[r2SCAN+rVV10] SbOF3 (space group Cmcm), 121Sb Mössbauer effect: Sb isomer shift relative to InSb = 9.90 mm/s, signed quadrupole coupling constant (QCC) of Sb = 4.73 mm/s, Vzz at the Sb nucleus = -10.8 ×10²¹ V/m², electric field gradient asymmetry η at the antimony nucleus = 0.74
[r2SCAN] Sn3Pd4Ca2Sb (space group P-4m2), 121Sb Mössbauer effect: Sb isomer shift relative to InSb = 0.10 mm/s, signed quadrupole coupling constant (QCC) of Sb = 6.80 mm/s, Vzz at the Sb nucleus = -15.5 ×10²¹ V/m², electric field gradient asymmetry η at the antimony nucleus = 0.00